Computed values

5-atom tantalum nucleus on the clean RuAl(110) surface, unreacted with the surface | DFT (PBEsol) (remark: the same calculation in r2SCAN+rVV10 missed its lab check) | energy of the heaped or upright form less the flat-lying form 0.58 eV
α-cristobalite SiO2(101) with an F coverage of 4.9 nm⁻², ligand transfer F* + ZrCl4 → Cl* + ZrFCl3, which hands Cl to a top Si atom (originally bonded to 3 O and 1 F), 1.63 nm² cell | RPBE//r2SCAN+rVV10 (remark: r2SCAN+rVV10 missed its lab check on barriers; a higher saddle may lie on the way) | activation barrier (from the adsorbed state) 1.41 eV | transition-state energy (relative to the separated reactants) 1.71 eV | reverse barrier (from the adsorbed products) 1.10 eV | overall barrier (largest rise from any state to a later one, desorption included) 1.71 eV
orthorhombic (Pca2_1) Hf0.5Zr0.5O2(111) ferroelectric capacitor with Ru(0001) electrodes at zero bias, 6 cation planes thick, ordered alloy, hcp Ru strained to fit the film, abrupt single-domain model, polarization counted from cubic fluorite, with Zn in place of all the outermost cations and 1 O removed for each outermost cation at its top interface, polarized away from the top interface | PBEsol on r2SCAN+rVV10 geometries (remark: not checked against measurements) | out-of-plane electric field in the film (negative if it opposes the polarization) -6.3 MV/cm
amorphous In-Ga-Zn-O (In:Ga:Zn = 1:4:1), O atom (bonded to 1 In, 1 Ga and 1 Zn; 3.40 Å from the defect) at an O vacancy (charge 0; the missing O was bonded to 1 In and 2 Ga; nearest metals Ga at 1.3 Å, In at 1.9 Å, Ga at 2.0 Å, Zn at 3.3 Å and Ga at 3.4 Å) | r2SCAN meta-GGA (remark: not checked against measurements; a learned potential made the glass; with the core hole its sign may differ) | initial-state O 1s binding-energy shift (relative to its element's mean in the defect-free film) -0.55 eV | initial-state O 1s binding-energy shift (relative to the same atom without the defect) 0.06 eV